With HSE12s, we obtain for monoclinic NbPt2Pd6 (space group C2/m) a density of electronic states g(E) within roughly 0.2 eV on either side of the Fermi level of 0.527 states/eV per atom.